| Compound | Space group | System | Functional | εzz (z normal to the (0001) plane) [%] |
|---|---|---|---|---|
| hexagonal HfMo2N3 | P-6m2 | biaxially strained by -1.2% in the (0001) plane | r²SCAN | 0.675 |
| wurtzite GaN | P63mc | +1.5% biaxial strain in the (0001) plane | PBE | -0.668 |